DFT results

Formula	Space group	System	Functional	Remark	E_vac − E_CBM [eV]	experimental value
Li2SrAg2P2	R-3m	(10-11) surface, 3.7 Å film	PBEsol	-	3.16	-
Ga3BN2P2	P3m1	(11-20) surface, 8.3 Å film	PBEsol	-	4.31	-
theta-Al2O3 (1 0 0) surface	-	5.7 Å film	PBEsol	-	2.75	Al2O3 (amorphous): electron affinity = 3 eV
CaSn2S5	Pmmn	sheet, 2 layers	r²SCAN+rVV10	-	4.92	-
CaI2	R-3m	nanosheet, 1 layer	PBEsol+D3(BJ)	-	2.79	-
BiGaSe3 (0 1 0) surface	P21/m	11.7 Å film	LDA	doubtful: the cells may differ in a second way, such as a distortion that only some of them made, so their differences needn't come from the stated change	4.46	-
CdSnSb2	-	(110) thin film, about 14 Å thick, with As for the outermost Sb	r²SCAN	-	4.41	-
ZrMoO4 (1 1 0) surface	I41/amd	3.5 Å film	HSE06	-	2.44	-
CdI2-type VBr2	P-3m1	nanosheet, 1 layer	HSE06+D3	not the ground state	2.39	-
NaYSSe (11-20) surface	R3m	8.0 Å film	r²SCAN+D3(BJ)-ATM	-	2.53	-
CdI2	-	neutral Cd vacancy in a sheet, 36-atom cell	HSE06	-	6.81	-
SbP5 (0 0 1) surface	P21/m	10.8 Å film	r²SCAN+SOC	-	4.70	-
CsAu2F7	C2/c	(001) surface, 9.4 Å film	PBEsol	-	5.79	-
Rb2TeO2F4	I4/m	(101) surface, 15.3 Å film	HISS+SOC	-	1.93	-
ordered Rb0.5K2.5P (11-20) surface	P3m1	5.7 Å film	r²SCAN+D3(BJ)-ATM	-	1.68	-
Rb2NiSb2	-	(100) thin film, about 7 Å thick (on the ordered crystal's own axes), with Bi for the outermost Sb	r²SCAN	-	2.02	-
Na2Tl3Br5	-	(100) thin film, about 13 Å thick (on the ordered crystal's own axes), with Cs for the outermost Tl	r²SCAN	-	1.26	-
Ba2TlPCl2 (11-20) surface	P-6m2	6.6 Å film	LDA	-	2.89	-
ordered In0.5Al0.5P (1 1 0) surface	I-42d	4.0 Å film	r²SCAN	-	3.60	-
M-GdNbO4 (0 1 0) surface	-	16.5 Å film	r²SCAN	-	3.47	-
Ca3SnSe4	P4/mmm	(110) surface, 5.9 Å film	HSE03	-	2.36	-
HfSnS4	Pmc21	nanosheet, 2 layers	rVV10	-	6.44	-
Ca4O3F2 (0 0 1) surface	C2/m	14.3 Å film	HSE06	-	0.92	-
ordered Cd0.5Zn0.5S	-	(110) thin film, about 10 Å thick ({21-30} on the underlying hexagonal axes), with Se for the outermost S	PBEsol	-	4.23	-